| Crystal | Functional | Work function [eV] | Ordering energy [meV] | Film's stress [N/m] | Work of separation [J/m²] |
|---|---|---|---|---|---|
| Pd(100)\|MgO\|NiO\|MgO at +1.6% strain | PBE+U | 3.38 | 92.2 | -15.0 | 0.735 |